DFT results

Sc8RuAg2 (space group C2/m)
functional: r2SCAN
states at the Fermi level: 0.36 per eV per atom

Ba3Pd8Pt (space group #166)
functional: r2SCAN
states at the Fermi level: 0.82 per eV per atom

Fr2KZnF6 (space group #225)
functional: r2SCAN
states at the Fermi level: 0.88 per eV per atom

Ba2SrZn2 (space group #127)
functional: r2SCAN
states at the Fermi level: 0.69 per eV per atom

V3CoNi2 (space group P4/mmm)
functional: r2SCAN
states at the Fermi level: 0.95 per eV per atom

BaTiRuP2 (space group #119)
functional: r2SCAN
states at the Fermi level: 0.51 per eV per atom

HfCo4Si2 (space group #136)
functional: r2SCAN
states at the Fermi level: 0.71 per eV per atom

PtInGe (space group #129)
functional: r2SCAN
states at the Fermi level: 0.33 per eV per atom